First-principles data

| Compound | Space group | Case | Method | Remark | Result | expt. |
|---|---|---|---|---|---|---|
| half-Heusler ScPtSb | F-43m | Hf substituting for Sc, 1 in 16 | r²SCAN | - | substitutional energy 1.57 eV | - |
| Ge1 N8 Si3 Zn4 | P1, No. 1 | - | GGA-PBE | - | low-frequency dielectric constant 10.0 | - |
| Cd2 S1 Se1 | Cm, No. 8 | - | GGA-PBE | - | mean atomic volume 27.9 Å^3/atom | - |
| As1 Mo1 | I41md, No. 109 | - | GGA-PBEsol | - | mean atomic volume 15.9 Å^3/atom | - |
| Ta3Ti | Fm-3m | (110) surface, 7.0 Å film | GGA-PBE | - | work function Φ 4.73 eV | - |
| Ba2 O6 Ru1 Ti1 | P4/mmm, No. 123 | Bi_Ti, sublattice concentration 1/4 | LDA | doubtful: it includes the strain energy of another functional's geometry | substitutional energy 9.66 eV | - |
| C2 Si1 Ti1(10-10) surface | P63mc, No. 186 | 8.3 Å thick film | GGA-PBE | - | ionization energy 3.26 eV | - |
| As3 Li4 Mg4 P1 | P-43m, No. 215 | - | MACE-MPA-0 (machine-learned potential) | - | mean atomic volume 19.5 Å^3/atom | - |
| Hf3 N1 Sc1 | Cmcm, No. 63 | - | PET-OMat-S (machine-learned potential) | - | mean atomic volume 18.5 Å^3/atom | - |
| Al1 I1 Mg2 N2 | I-4m2, No. 119 | V_I^0, 30-atom host supercell | r²SCAN | - | total spin moment ms of the cell 1 μ_B; maximum site-projected spin moment 0.026 μ_B | - |
| orthorhombic BaI2 | Pnma, No. 62 | - | SevenNet-0 (machine-learned potential) | - | heat of formation -1.98 eV/atom | formation enthalpy = -602 kJ/mol (298 K) |
| As1 Mo1 P3 W1 | Cm, No. 8 | V_As^0, pure-element reservoirs, 36-atom supercell | PET-OMat-S (machine-learned potential) | - | E_f 1.25 eV | - |
| As2 Ga1 In2 P1 | P3m1, No. 156 | - | HSE | - | calculated direct band gap 0.276 eV | - |
| Br3 N3 Pd1 Ta2 | Cm, No. 8 | - | PBE+D3(BJ) | - | electron band mass 2.39 mₑ | - |
| Al1 Ga1 In2 Sb4 | P3m1, No. 156 | Pb_In (site 2 of 2), sublattice concentration 1/8 | GGA-PBE | - | a 4.551 Å; c-axis lattice parameter 15.01 Å; average nearest-neighbor distance at the 4-coordinate dopant site 2.959 Å; relative change in volume per atom 1.080 % | - |
| Co3 Ge2 Si1 Ti3 | P3, No. 143 | V_Co^0, 27-atom host supercell | r²SCAN | - | density of states N(E) averaged over approximately EF ± 0.4 eV 0.651 states/eV per atom | - |